Simulation summary

Q: What does r2SCAN+rVV10 give for the reaction O-Zr(C5H5)(NMe2)2* + H2 → O-ZrH(C5H5)(NMe2)* + HNMe2 (co-reactant's ligand exchange; following O-H* + ZrCp(NMe2)3 → O-Zr(C5H5)(NMe2)2* + HNMe2; the grafted Zr is bonded to one O of the surface) on α-cristobalite SiO2(101) at a hydroxyl coverage of 4.9 nm⁻² (one OH per silanol Si) (1.63 nm² cell)?
A: The saddle-point distance R(H···N) of the bond formed in the reaction is 1.41 Å, the saddle-point distance R(Zr···H) of the bond formed in the reaction is 2.09 Å, the H-H distance at the transition state (a bond that the reaction breaks) is 0.98 Å, the saddle-point distance R(Zr···N) of the bond broken in the reaction is 2.19 Å and the lower limit of the transition-state imaginary vibrational frequency is 1056 cm^-1.